TaNb5Fe7 in R3m by DFT (PBEsol) => near-Fermi-level density of states (DOS, window half-width ≈ 0.4 eV) 1.177 states/eV per atom, DOS spin polarization near EF -6.41 %, largest single-site spin moment (m_max) 1.253 Bohr magnetons, excess enthalpy over a mechanical mixture of R-3m Ta6Fe7 and R-3m Nb6Fe7 0.234 meV atom⁻¹
α-LiH2N in I-4, neutral Li vacancy (13-fold site), 32-atom cell, from the pure elements by WC (remark: doubtful: it includes the strain energy of another functional's geometry) => ΔEf 3.40 eV
Nb4CrN5 in I4/mmm, (001) surface, 11.0 Å thin film by DFT (PBEsol) (remark: not the ground state; doubtful) => surface energy per unit area 1.25 J/m²
WMoS2Se2 in Cm, sheet, 3 layers by HSE03 (remark: doubtful) => E_vac − E_CBM 4.01 eV
Ga2SeS in P-6m2 by optB88-vdW => volume per atom 23.7 A^3/atom
GaN, (11-20) surface, 11.1 Å thin film by PBE0@PBE => IP 7.10 eV; vs expt.: GaN (P63mc): ionisation energy = 7.5 eV (p-type; sum of electron affinity and band gap)
Hf2Ti2CN3 in R-3m by PET-MAD-S 1.6 (machine-learned potential) => elastic stiffness c44 177.5 GPa, νH 0.230, polycrystalline longitudinal sound velocity 6.532 km/s, shear sound speed (polycrystalline) 3.868 km/s, elastic-constant Debye temperature TD 576.5 K
TiIrO4, (100) film, about 10 Å thick ({110} on the underlying tetragonal axes), with Se for the outermost O by r2SCAN meta-GGA => near-Fermi-level density of states (DOS, window half-width ≈ 0.2 eV) 0.534 states/eV per atom